| compound | case | theory | remark | result |
|---|---|---|---|---|
| amorphous Al2O3 with 7.2 OH per nm² | reaction CH3S* + H2 → MeSH + H* at a full inhibitor layer of methanethiol (bound by MeSH + OH* → CH3S* + H2O; 4.5 per nm²), 1.11 nm² cell, gas at 10 Pa | transition-state theory on r2SCAN+rVV10 | this method missed its lab check on layers' densities and losses; one patch of a glass that a learned potential made; the slab has a lower form | log10(net TOF / s⁻¹) at 150 °C, without competing reactions -15.1; log10(net TOF / s⁻¹) at 250 °C, without competing reactions -11.8; log10(net TOF / s⁻¹) at 350 °C, without competing reactions -9.5; log10(net TOF / s⁻¹) at 450 °C, without competing reactions -7.8 |
| unsupported 6-cation-layer HfO<sub>2</sub> (001) slab cleaved from the tetragonal P42/nmc phase | indices for (a, b, c) = (3.6, 3.6, 5.2) Å, 2 HCl(ads) per 25 Å² on each side | r2SCAN+rVV10 | not checked against measurements | effective CN in cation plane 1, numbered from the surface inward and averaged over both faces 6.3; effective CN in cation plane 2, numbered from the surface inward and averaged over both faces 6.7; effective CN in cation plane 3, numbered from the surface inward and averaged over both faces 6.7 |
| film of SiO<sub>2</sub> on (001) Si<sub>0.5</sub>Ge<sub>0.5</sub> fully strained to Si | O atom (bonded to 2 Si at 1.61 to 1.68 Å with an angle of 134°; 3.3 Å from the defect's centre; 0.8 Å into the amorphous SiO2 from the interface) at a Si dangling bond (backed by two Si and one Ge) (charge -1; 0.5 Å into the Si0.5Ge0.5 from the interface) in a stack | HSE06 ΔSCF | atoms' shifts narrowly missed their lab check; one small model of the interface; the alloy is an ordered stand-in | change in the same atom's O 1s binding energy on introducing the defect -0.56 eV |
| initially bare Ge(100), with buckled dimers (p(2×2)), after adsorbing 0.8 O per nm² | 1.28 nm² cell | r2SCAN+rVV10 | a rebuilt layer, which a real surface needn't reach | mean Bader charge before modification of surface Ge bonded to 1 O of the added atoms 0.07 e; mean QTAIM (Bader) atomic charge of surface Ge in the modified surface, 1 added O attached 0.72 e; avg. Ge-Ge back bond length, surface before modification, intact bonds, surface Ge with 1 added O 2.485 Å; final mean length of surviving Ge–Ge back bonds at surface Ge coordinated by 1 added O 2.513 Å |
| amorphous Ga-Zn oxide (Ga:Zn = 1:1) | O atom (neighbours Ga at 1.90 Å (which has 4 O), Zn at 1.95 Å (3 O), Zn at 2.03 Å (4 O), Zn at 2.14 Å (4 O); 3.86 Å from the defect) at an O vacancy holding one H (charge 0; as H on metal; the missing O was bonded to 2 Ga and 1 Zn; nearest metals Ga at 1.6 Å, Ga at 1.9 Å, Zn at 2.5 Å, Zn at 3.0 Å and Zn at 3.3 Å) | r²SCAN | a learned potential made the glass; this form is never the stable one in HSE06 | s-like net spin within the atom's PAW radius 0.003 electrons; α minus β p-electron population in the atom's PAW sphere 0.044 electrons |
| the gas-phase reaction Mo(iPrCp)2H2 + NH3 → Mo(iPrCp)2H(NH2) + H2 | - | ωB97M(2)//PBE0-D3(BJ) | not checked against measurements | ΔH_298K for the reaction 68.1 kJ/mol |
| intrinsic stacking fault lying in the (111) plane of random substitutional fcc Cu<sub>0.917</sub>Ge<sub>0.083</sub> | segregation not included | r²SCAN | this method missed its lab check | excess energy of the fault per unit area -7.5 mJ/m² |
| amorphous InGaZnO4 with 6.9 OH per nm² | surface O atom (bonded to Ga, and to Mo of the adsorbate; 0.5 Å below the adsorbate-free surface's top heavy atom; one of 2 alike) beside the adsorbed product of the step O-H* + O-MoO2Cl* → (O)2MoO2* + HCl (earlier: MoO2Cl2 binds at O-H and loses Cl as HCl), coverage 0.86 per nm² | PBEsol ΔSCF on r2SCAN+rVV10 geometries | its lab check passed, but had no case like this; one small patch, and a learned potential made the glass; the surface is metastable, as it has a lower form; the product may have lower forms | O 1s core-level binding energy (CLBE, from the surface's pre-adsorption vacuum level, aligned to one measured peak) 535.84 eV; oxygen 1s core-electron binding energy shift (ΔCEBE) from the same level in the substrate 1.19 eV |